| Formula | Space group | Method | Theoretical density [g/cc] | Energy above the convex hull of competing phases [meV/atom] | Crystal binding energy relative to isolated atoms [eV per atom] |
|---|---|---|---|---|---|
| Ag2InGaSe4 | I-4 | r²SCAN+rVV10 | 5.70 | 1 | 3.35 |